{"compound": "EuLa2S4", "space_group": "I-42d, No. 122", "method": "r2SCAN+U", "Curie temp. [K]": 2.2, "mean-field transition temperature TMF [K]": 3.7, "Weiss constant θ [K]": 3.7, "total magnon bandwidth W_mag [meV]": 0.54, "spin-wave stiffness coefficient [meV Å²]": 0.83, "micromagnetic exchange stiffness [pJ/m]": 0.01}
{"compound": "La6PtIn3", "space_group": "Pnnm", "method": "r2SCAN", "electric field gradient (EFG) Vzz at platinum nuclei [×10²¹ V/m²]": 42.7, "EFG asymmetry (Pt)": 0.39}
{"compound": "Co5Fe2Si", "space_group": "Pbam, No. 55", "method": "r2SCAN + SOC", "Fe orbital moment for magnetization along the b axis [μB]": 0.049, "Si orbital moment for magnetization along the b axis [μB]": -0.002, "orbital magnetic moment of iron with spins along c [μB]": 0.046, "orbital magnetic moment of silicon with spins along c [μB]": -0.002}
{"compound": "CaHgSn", "space_group": "P63mc", "method": "r2SCAN", "unsigned quadrupole coupling constant (QCC) of Hg [MHz]": 87.2, "max. NQR freq. (Hg) [MHz]": 43.6}
{"compound": "InN3O9", "space_group": "Cc, No. 9", "method": "r2SCAN", "r.m.s. amplitude of vibration of indium parallel to the a axis at 298 K [Å]": 0.128, "√⟨u_b²⟩ of In at 298 K [Å]": 0.128, "u_rms of In along c at 298 K [Å]": 0.119, "r.m.s. amplitude of vibration of nitrogen parallel to the a axis at 298 K [Å]": 0.159, "√⟨u_b²⟩ of N at 298 K [Å]": 0.157, "u_rms of N along c at 298 K [Å]": 0.144}
{"compound": "β-GaS", "space_group": "P63/mmc, No. 194", "method": "r2SCAN + SOC", "thermopower of the undoped material at 900 K assuming DOS-proportional scattering [μV K⁻¹]": 293}
{"compound": "monoclinic Ti3Bi4O12", "system": "point defect Pb_Bi, 2a site (0.45, 0.25, 0.74), most favorable growth conditions for the defect", "method": "r2SCAN with HSE06 band edges", "formation energy (charge +1, Fermi level at VBM) [eV]": -0.32}
{"compound": "CrGeON", "space_group": "P4/nmm, No. 129", "method": "r2SCAN + SOC", "m_orb(Cr) for M ∥ a [μB]": -0.019}
{"compound": "Ba3As2O8", "space_group": "R-3m, No. 166", "system": "point defect As_i", "method": "r2SCAN with HSE06 band edges", "classical electron capture barrier for charge state +3 [eV]": 0.10}
{"compound": "Ir3LaSi7", "space_group": "R-3c, No. 167", "method": "r2SCAN", "electric field gradient (EFG) Vzz at iridium nuclei [×10²¹ V/m²]": -13.9, "EFG asymmetry (Ir)": 0.71}
{"compound": "a-AlO1.29N0.14 deposited on 4H-SiC", "method": "r2SCAN", "remark": "a learned potential made the glass", "insulator density [g/cm³]": 3.122, "ion-clamped dielectric constant of the insulator": 2.936}
{"compound": "AuPt2Ca2", "space_group": "Immm, No. 71", "method": "r2SCAN", "electric field gradient (EFG) Vzz at gold nuclei [×10²¹ V/m²]": 32.4, "EFG asymmetry (Au)": 0.62, "unsigned quadrupole coupling constant (QCC) of Au [MHz]": 428, "max. NQR freq. (Au) [MHz]": 227}
{"compound": "SnO2(100) covered by BaS3(001)", "method": "r2SCAN+rVV10", "ideal work of separation [J/m^2]": 0.94, "minimum distance across the interface d_min [Å]": 2.61, "potential step due to the interface dipole [eV]": -0.74}
{"compound": "Sc2Ir4GaAl", "space_group": "P4/mmm", "method": "r2SCAN", "position of the lowest plasmon resonance [eV]": 16.51, "hyperbolic window width [eV]": 0.00}
{"compound": "AuAg2SiTe4", "space_group": "I-42m, No. 121", "system": "Mössbauer hyperfine parameters of 197Au", "method": "r2SCAN+rVV10", "Au quadrupole splitting [mm/s]": 0.85, "electric field gradient (EFG) Vzz at gold nuclei [×10²¹ V/m²]": 8.05, "EFG asymmetry (Au)": 0.00}
{"compound": "Ti4Nb4Pt", "space_group": "Fmmm", "method": "r2SCAN", "electric field gradient (EFG) Vzz at platinum nuclei [×10²¹ V/m²]": -5.07, "EFG asymmetry (Pt)": 0.67}
{"compound": "CdTl2GeTe4", "space_group": "I-42m, No. 121", "method": "r2SCAN+rVV10", "root-mean-square displacement of Tl along one axis at 298 K [Å]": 0.198, "root-mean-square displacement of Cd along one axis at 298 K [Å]": 0.161, "root-mean-square displacement of Ge along one axis at 298 K [Å]": 0.123, "root-mean-square displacement of Te along one axis at 298 K [Å]": 0.133}
{"compound": "Ag2Ir2La5", "space_group": "Cmce, No. 64", "system": "Mössbauer hyperfine parameters of 193Ir", "method": "r2SCAN", "Ir quadrupole splitting [mm/s]": -1.60, "electric field gradient (EFG) Vzz at iridium nuclei [×10²¹ V/m²]": -10.3, "EFG asymmetry (Ir)": 0.20}
{"compound": "UFeKS3", "space_group": "Cmcm, No. 63", "method": "r2SCAN", "centre of gravity of the occupied U 5f states with respect to the Fermi energy [eV]": -1.06, "S 3p electron count per atom (filled states)": 4.7, "centre of gravity of the occupied S 3p states with respect to the Fermi energy [eV]": -3.86}
{"compound": "Cu2ZnSnSe4(100)/InGaAs2(001) [zincblende (100)] heterointerface", "method": "r2SCAN+rVV10 with HSE06 band edges", "VBM of Cu2ZnSnSe4 relative to InGaAs2 [eV]": 0.03, "CBM of Cu2ZnSnSe4 relative to InGaAs2 [eV]": 0.20}
{"compound": "AlInZn3Se6", "space_group": "R3, No. 146", "method": "r2SCAN+rVV10 and r2SCAN", "polaron-renormalized hole effective mass [m0]": 0.95}
{"compound": "AuK4Rb2O", "space_group": "P1, No. 1", "system": "Mössbauer hyperfine parameters of 197Au", "method": "r2SCAN", "Au quadrupole splitting [mm/s]": 0.27, "electric field gradient (EFG) Vzz at gold nuclei [×10²¹ V/m²]": 2.38, "EFG asymmetry (Au)": 0.60}
{"compound": "CrN", "space_group": "Immm", "method": "r2SCAN", "Weiss constant θ [K]": -935}
{"compound": "IrCr3N", "space_group": "Pm-3m, No. 221", "method": "r2SCAN + SOC", "magnetocrystalline anisotropy K [MJ/m³]": 4.25, "MCA energy [meV per magnetic atom]": 0.52, "anisotropy field [T]": 34, "dimensionless magnetic hardness (κ)": 7.46, "theoretical maximum energy product [kJ/m³]": 19}
{"compound": "La4CoSb", "space_group": "P21/m", "system": "121Sb Mössbauer spectrum", "method": "r2SCAN", "δIS (Sb, rel. to InSb) [mm/s]": 1.18, "quadrupolar coupling constant at the Sb nucleus [mm/s]": 2.77, "electric field gradient (EFG) Vzz at antimony nuclei [×10²¹ V/m²]": -6.32, "EFG asymmetry (Sb)": 0.03}
{"compound": "KVO2(SeO4)·3H2O", "space_group": "P21, No. 4", "method": "r2SCAN", "r.m.s. amplitude of vibration of oxygen parallel to the a axis at 298 K [Å]": 0.126, "√⟨u_b²⟩ of O at 298 K [Å]": 0.142, "u_rms of O along c at 298 K [Å]": 0.147}
{"compound": "Cu3Pt2La", "space_group": "Cmmm, No. 65", "method": "r2SCAN", "electric field gradient (EFG) Vzz at platinum nuclei [×10²¹ V/m²]": -30.2, "EFG asymmetry (Pt)": 0.64}
{"compound": "FeCoLi2O4", "space_group": "Imma, No. 74", "method": "r2SCAN+U", "electron effective mass [m0]": 2.30}
{"compound": "Nb4Sr5O15", "space_group": "P-3c1, No. 165", "system": "conduction electrons", "method": "HSE06 + SOC", "Seebeck coefficient at 900 K and a carrier concentration of 1e+18 cm⁻³ [μV K⁻¹]": -794, "Seebeck coefficient at 900 K and a carrier concentration of 1e+19 cm⁻³ [μV K⁻¹]": -596, "Seebeck coefficient at 900 K and a carrier concentration of 1e+20 cm⁻³ [μV K⁻¹]": -399, "Seebeck coefficient at 900 K and a carrier concentration of 1e+21 cm⁻³ [μV K⁻¹]": -209}
{"compound": "TiTaNiAu", "space_group": "P4mm", "method": "r2SCAN", "electric field gradient (EFG) Vzz at gold nuclei [×10²¹ V/m²]": -16.9, "EFG asymmetry (Au)": 0.00, "unsigned quadrupole coupling constant (QCC) of Au [MHz]": 223, "max. NQR freq. (Au) [MHz]": 112}
{"compound": "Sc3Mn3Ge2Si", "space_group": "P-62m", "method": "r2SCAN + SOC", "magnetocrystalline anisotropy K [MJ/m³]": 0.18, "MCA energy [meV per magnetic atom]": 0.057}
{"compound": "RhMnSbO6", "space_group": "C2/c, No. 15", "method": "r2SCAN+U", "mean Bader effective charge QB of Mn [e]": 1.89, "mean Bader effective charge QB of Rh [e]": 1.63, "mean Bader effective charge QB of Sb [e]": 3.03, "mean Bader effective charge QB of O [e]": -1.09}